DFT results

formula & space group & system & method & result \\
\hline
Pb$_3$Zn$_3$SeTe$_5$ & P3m1 & - & PET-MAD-S 1.6 (machine-learned potential) & formation energy -0.45 eV/atom \\
CaYCo$_2$Si & Imm2 & in the unit cell of CaYCo$_2$Ga & GGA-PBEsol & N(E) within ~0.2 eV of E$_F$ 0.923 states/eV per atom; G$_{VRH}$ 34.84 GPa; Young's modulus (Voigt–Reuss–Hill average) 90.46 GPa; ν$_H$ 0.298; aggregate compressional wave velocity V$_P$ 4.860 km/s; v$_t$ (polycrystal) 2.605 km/s \\